Simulation summary

When As-site Pb (site 2 of 3) in Ca2Pt3CuAs4 (C222) (1 of 12 replaced) is calculated with optPBE-vdW (remark: doubtful: it includes the strain energy of another functional's geometry), the substitution energy is 0.91 eV. When Al-site In in AgAl (Fd-3m) (1 of 16 replaced) is calculated with DFT-r2SCAN, the substitution energy is 0.31 eV.